First-principles data

compound; case; method; remark; result
freestanding (010)-oriented Hf0.5Zr0.5O2 thin film 6 cation layers thick, cut from the ferroelectric orthorhombic Pca2_1 phase; polarization along the c axis, alternating Hf/Zr layers, coverage of 4 H2O per 27 Å² on each surface; HSE06 on r2SCAN+rVV10 geometries; "the same calculation in r2SCAN+rVV10 missed its lab check; the bare film is only metastable"; energy of adsorption on the initially bare film, per H2O (negative when energetically favoured) -1.036 eV
a free-standing (100) film of 6 cation layers cut from polar orthorhombic (Pca21) ZrO2; polar axis c, with 4 H2O taken up on each face per 26 Å² cell; r2SCAN on r2SCAN+rVV10 geometries; "the same calculation in r2SCAN+rVV10 missed its lab check; the bare film is only metastable"; energy of adsorption on the initially bare film, per H2O (negative when energetically favoured) -0.986 eV
freestanding (011)-oriented HfO2 thin film 8 cation layers thick, cut from the ferroelectric orthorhombic Pca2_1 phase; P ∥ c, 2 × (O → 2 F) per face, 37 Å² cell; LDA on r2SCAN+rVV10 geometries; "not checked against measurements; includes the effect of the field from its faces' net charge; the bare film is only metastable"; ΔE_rxn per O exchanged for 2 F (clean-slab reference, HF consumed, H2O formed, negative if favored) -2.476 eV